compound; system; method; remark; result
gaseous Hf(NMe2)3(OH)⁺; doublet, cation of: tris(dimethylamido)(hydroxo)hafnium; ωB97X-D3(BJ); -; "min. Hf-N distance (centre to ligand) 1.997 Å; maximum centre-to-ligand Hf–N distance 2.236 Å; distance between the hafnium and oxygen atoms 1.922 Å; smallest N–Hf–N valence angle 98 °; largest N–Hf–N bond angle 115 °; minimum N-Hf-O angle 105 °"
gaseous Hf(NH2)(NMe2)⁻; doublet, anion of: amido(dimethylamido)hafnium; ωB97X-D3(BJ); more diffuse functions might bind the anion more; "min. Hf-N distance (centre to ligand) 2.065 Å; maximum centre-to-ligand Hf–N distance 2.078 Å; ∠N–Hf–N 134 °"
gaseous Hf(NMe2)2(OH)⁺; singlet, cation of: bis(dimethylamido)(hydroxo)hafnium; ωB97X-D3(BJ); -; "min. Hf-N distance (centre to ligand) 1.964 Å; maximum centre-to-ligand Hf–N distance 1.983 Å; distance between the hafnium and oxygen atoms 1.896 Å; ∠N–Hf–N 112 °; minimum N-Hf-O angle 111 °; max. bond angle N-Hf-O 115 °"
gaseous Hf(NEtMe)4⁺; doublet, cation of: tetrakis(ethylmethylamido)hafnium (TEMAH); ωB97X-D3(BJ); -; "min. Hf-N distance (centre to ligand) 2.007 Å; maximum centre-to-ligand Hf–N distance 2.280 Å; smallest N–Hf–N valence angle 105 °; largest N–Hf–N bond angle 116 °"
gaseous Hf(NHMe)(NMe2)3; -; PBE0-D3(BJ); -; "r_min(Hf–N), centre to ligand 2.031 Å; longest Hf-N bond length, centre to ligand 2.042 Å; intrinsic atomic orbital charge on the central Hf 1.38 e; QTAIM charge on the central Hf 2.45 e"
gaseous Hf(NMe2)3(NiPr2); -; PBE0-D3(BJ); -; "r_min(Hf–N), centre to ligand 2.035 Å; longest Hf-N bond length, centre to ligand 2.038 Å; intrinsic atomic orbital charge on the central Hf 1.34 e; QTAIM charge on the central Hf 2.44 e"
gaseous Hf(NH2)2(NMe2)⁺; singlet, cation of: diamido(dimethylamido)hafnium; ωB97X-D3(BJ); -; "min. Hf-N distance (centre to ligand) 1.968 Å; maximum centre-to-ligand Hf–N distance 1.995 Å; smallest N–Hf–N valence angle 115 °; largest N–Hf–N bond angle 116 °"
free-standing h-BN monolayer with one B vacancy, the 3 atoms bordering it swapped for O, plus one Hf adatom; activated state for permeation through the membrane; r²SCAN+rVV10; -; "shortest Hf–N interatomic distance 2.52 Å; distortion energy of the sheet 7.54 eV"
gaseous Hf(NMe2)4⁺; doublet, cation of: tetrakis(dimethylamido)hafnium (TDMAH); ωB97X-D3(BJ); -; "min. Hf-N distance (centre to ligand) 2.007 Å; maximum centre-to-ligand Hf–N distance 2.259 Å; smallest N–Hf–N valence angle 102 °; largest N–Hf–N bond angle 115 °"
gaseous Hf(NMe2)3(dmp); dmp: 3-dimethylaminopropyl; PBE0-D3(BJ); -; "r_min(Hf–N), centre to ligand 2.041 Å; longest Hf-N bond length, centre to ligand 2.565 Å; Hf-C bond length (central atom to ligand) 2.265 Å; intrinsic atomic orbital charge on the central Hf 1.34 e; QTAIM charge on the central Hf 2.42 e"
gaseous Hf(NH2)3(NMe2); name: triamido(dimethylamido)hafnium; ωB97X-D3(BJ); -; "min. Hf-N distance (centre to ligand) 2.033 Å; maximum centre-to-ligand Hf–N distance 2.052 Å; smallest N–Hf–N valence angle 107 °; largest N–Hf–N bond angle 112 °"
gaseous Hf(NMe2)3(hmds); hmds: bis(trimethylsilyl)amido; PBE0-D3(BJ); -; "r_min(Hf–N), centre to ligand 2.026 Å; longest Hf-N bond length, centre to ligand 2.070 Å; intrinsic atomic orbital charge on the central Hf 1.38 e; QTAIM charge on the central Hf 2.46 e"
gaseous Hf(NH2)3(NMe2)⁺; doublet, cation of: triamido(dimethylamido)hafnium; ωB97X-D3(BJ); -; "min. Hf-N distance (centre to ligand) 2.011 Å; maximum centre-to-ligand Hf–N distance 2.249 Å; smallest N–Hf–N valence angle 101 °; largest N–Hf–N bond angle 116 °"